Computed values

compound, symmetry, method, lowest zone-center optical phonon frequency (negative if imaginary) [cm^-1]
CdSnGePAs, P1, LDA, 33.11